Computed values

Crystal & Case & Method & Remark & Result \\
\hline
regular As–As bond with 2 extra H near the interface of As-terminated GaAs(001) capped by Al$_{2}$O$_{3}$ & 1.0 Å into the GaAs from interface 1, the upper As-terminated (001) face of GaAs against Al2O3 & TASK & one site in one model; one charge is only metastable; the same calculation in HSE06 missed its lab check & transition level above valence band of GaAs (+1/0) -0.66 eV \\
As vacancy near the HfO$_{2}$/Ga-terminated GaAs(001) interface & 1.8 Å into the GaAs from interface 1, the upper cation-terminated (001) face of GaAs against HfO2, at a site bonded to 4 Ga & TASK & one site in one model; the same calculation in HSE06 missed its lab check & transition level above valence band of GaAs (+1/0) 0.57 eV; transition level above valence band of GaAs (0/-1) 0.89 eV \\